Calculated properties

At the RPBE-D3//r²SCAN+rVV10 level, CoCp2 adsorbed on amorphous Al2O3 with 7.2 OH per nm² (coverage 0.90 per nm², intact) (remark: not checked against measurements; one small patch, and a learned potential made the glass; the surface is metastable, as it has a lower form) shows an E_ads (negative for stable adsorption) of -0.87 eV. At the rev-vdW-DF2 level, AlEt3 adsorbed on bare Ir(111) (intact molecule, surface coverage 0.98 nm^-2) (remark: the same calculation in r2SCAN+rVV10 missed its lab check; partly dissociated, with a bond stretched by over 18%; counts from the monomer, though the vapour can be largely dimers) shows an E_ads (negative for stable adsorption) of -2.87 eV.